DFT results

A C atom (bonded to H and 2 O) of intact adsorbed HCOOH on adsorbate-free Pt (111) facet (θ = 0.94 nm⁻²) was studied in PBEsol ΔSCF on r²SCAN+rVV10 geometries, where its core-level C 1s binding energy (from the Fermi level, calibrated to one measured line) equals 287.42 eV.